fluorinated monoclinic HfO2(-111) surface (18.3 F/nm²), surface O atom (bonded to 3 Hf; 3.2 Å below the adsorbate-free surface's top heavy atom) beside intact adsorbed SiH(NMe2)3, areal coverage of 0.76 per square nanometer | PBEsol ΔSCF on r2SCAN+rVV10 geometries (remark: its lab check passed, but had no case like this; the surface is metastable, as it has a lower form; a bond of the surface opens) | O 1s binding energy (referenced to the vacuum level of the adsorbate-free surface, calibrated to one measured line): 537.44 eV | O 1s relative binding energy (substrate line set to zero): -0.39 eV